DFT results

| formula | symmetry | case | method | remark | result |
|---|---|---|---|---|---|
| α-quartz silica | P3221, no. 154 | substitutional F on the O site paired with substitutional P on the Si site, charge -1, spin 1/2, about C1 symmetry, nucleus: O with 2 Si at 1.59 to 1.71 Å, 2.98 Å from the atom with the most spin | PBEsol on HSE06 geometries | this charge is never the stable one | Fermi contact hyperfine coupling a_iso of ¹⁷O -60.5 MHz; ¹⁷O anisotropic hfi parameter (A∥ − a)/2 -2.96 MHz; CQ(¹⁷O) -5.37 MHz; Voronoi atomic spin population ρ 0.029 electrons |
| α-alumina | - | interstitial H paired with interstitial O, charge 0, spin 1/2, about C1 symmetry, nucleus: O with 1 H at 1.00 Å and 2 Al at 1.82 to 1.95 Å, part of the defect, 1.86 Å from the atom with the most spin | DD-PBE0 on HSE06 geometries | this charge is never the stable one | Fermi contact hyperfine coupling a_iso of ¹⁷O -98.3 MHz; ¹⁷O anisotropic hfi parameter (A∥ − a)/2 -65.3 MHz; CQ(¹⁷O) -3.25 MHz; Voronoi atomic spin population ρ 0.334 electrons |
| monoclinic hafnium oxide | P21/c, no. 14 | substitutional Sn on the Hf site, charge -1, spin 1/2, about C1 symmetry, nucleus: O with 3 Hf at 2.12 to 2.19 Å and 1 Sn at 2.31 Å, 2.31 Å from the atom with the most spin | r2SCAN on HSE06 geometries | this charge is never the stable one; in a test radical the isotropic part was over 25% off the all-electron value | Fermi contact hyperfine coupling a_iso of ¹⁷O -104 MHz; ¹⁷O anisotropic hfi parameter (A∥ − a)/2 -11.7 MHz |